Simulation summary

formula & method & remark & harmonic free energy of adsorption at 10 Pa (200 °C) [eV] & harmonic free energy of adsorption at 10 Pa (300 °C) [eV] & harmonic free energy of adsorption at 10 Pa (400 °C) [eV] \\
\hline
CH2CHCCH adsorbed on Si-terminated IrSi(011) (axes b < a < c) & RPBE//rev-vdW-DF2 & the same calculation in rev-vdW-DF2 missed its lab check on binding energies & -0.14 & 0.17 & 0.48 \\
adsorbed MoOI on Si-terminated tetragonal MoSi2(112) & RPBE//rev-vdW-DF2 & the same calculation in rev-vdW-DF2 missed its lab check on binding energies & -3.16 & -2.85 & -2.55 \\
surface-bound SiCl3CH2CHCH2 on silicon-terminated CoSi2(111) & r2SCAN+rVV10//rev-vdW-DF2 & the same calculation in rev-vdW-DF2 missed its lab check on binding energies & 0.62 & 0.93 & 1.23 \\
adsorbed SiCl3CH3 on Si-terminated tetragonal WSi2(112) & optB88-vdW//rev-vdW-DF2 & the same calculation in rev-vdW-DF2 missed its lab check on binding energies & 0.67 & 0.90 & 1.14 \\
CH2NH on the mixed hafnium/nitrogen-terminated HfN (100) surface & rev-vdW-DF2 & this method missed its lab check on binding energies & -0.74 & -0.49 & -0.23 \\
surface-bound TiCl4 on aluminum-terminated Al3Ti(110) & r2SCAN+rVV10//rev-vdW-DF2 & the same calculation in rev-vdW-DF2 missed its lab check on binding energies & -1.12 & -0.85 & -0.59 \\
AlH3(N(CH3)3) adsorbed on Al/Sc-terminated Al3Sc(111) & optB88-vdW//rev-vdW-DF2 & the same calculation in rev-vdW-DF2 missed its lab check on binding energies; some starts fell apart, so it may be short-lived & -0.20 & 0.06 & 0.32 \\
C6H6 adsorbed on Ru/Si-terminated CsCl-type RuSi(110) & optB88-vdW//rev-vdW-DF2 & the same calculation in rev-vdW-DF2 missed its lab check on binding energies & 0.61 & 0.86 & 1.11 \\
BCl3 on the (111) surface of copper & r2SCAN+rVV10//rev-vdW-DF2 & the same calculation in rev-vdW-DF2 missed its lab check on binding energies & 0.37 & 0.61 & 0.84 \\
CHCOH on the (0001) surface of cobalt & RPBE//rev-vdW-DF2 & the same calculation in rev-vdW-DF2 missed its lab check on binding energies & -0.99 & -0.72 & -0.44 \\
AlCl2I on the mixed aluminum/iridium-terminated IrAl (110) surface & rev-vdW-DF2 & this method missed its lab check on binding energies & -1.38 & -1.12 & -0.86 \\
surface-bound CH3CHCH2 on silicon-terminated NbSi2(10-12) & rev-vdW-DF2 & this method missed its lab check on binding energies & 0.26 & 0.54 & 0.81 \\
CH3NH2 on the mixed aluminum/rhodium-terminated RhAl (110) surface & RPBE//rev-vdW-DF2 & the same calculation in rev-vdW-DF2 missed its lab check on binding energies & 0.76 & 1.00 & 1.24 \\
AlH3 on the (0001) surface of ruthenium & rev-vdW-DF2 & this method missed its lab check on binding energies & -2.49 & -2.25 & -2.01 \\
CH3C(CH2)NH2 on Mo/N-terminated β-Mo2N(001) & r2SCAN+rVV10//rev-vdW-DF2 & the same calculation in rev-vdW-DF2 missed its lab check on binding energies & -1.02 & -0.72 & -0.43 \\
cyclo[C(CH2)CHCHCHCH] adsorbed on Si-terminated HfSi(210) (axes b < c < a) & rev-vdW-DF2 & this method missed its lab check on binding energies & -1.05 & -0.76 & -0.47 \\